Calculated properties

When the (110) surface of B2 CoGa (Pm-3m) (10.2 Å film) is calculated with PBE, the calculated energy band gap is 0.00 eV. We ran PBEsol on the (110) surface of Co2GaAl (P4/mmm) (8.0 Å film) and found that its calculated energy band gap is 0.00 eV. When TiGeO$_4$ (Cmmm) is calculated with HSE06, the calculated energy band gap is 2.91 eV. We ran PBEsol on the (11-20) surface of MgZn2Te3 (P3m1) (4.4 Å film) and found that its calculated energy band gap is 2.54 eV.